With PBEsol on HSE06 geometries, we obtain for Pd replacing Si in β-silicon nitride (P6₃/m) (charge -2, spin 1, about Cs symmetry, nucleus: Pd with 4 N at 2.03 to 2.06 Å, part of the defect and with the most spin) (remark: transition-metal guests' couplings missed their lab check; the orbital term is left out, and may be large) a ¹⁰⁵Pd isotropic hyperfine parameter a of 15.3 MHz and a Pd-105 anisotropic hf coupling b (A_parallel = a_iso + 2b) of -11.5 MHz.
With PBEsol on HSE06 geometries, we obtain for Pd replacing Mg in MgO (magnesium oxide) (charge -1, spin 1/2, about D4h symmetry, nucleus: Pd with 6 O at 2.24 to 2.38 Å, part of the defect and with the most spin) (remark: transition-metal guests' couplings missed their lab check; the orbital term is left out, and may be large) a ¹⁰⁵Pd isotropic hyperfine parameter a of 70.7 MHz and a Pd-105 anisotropic hf coupling b (A_parallel = a_iso + 2b) of 42.6 MHz.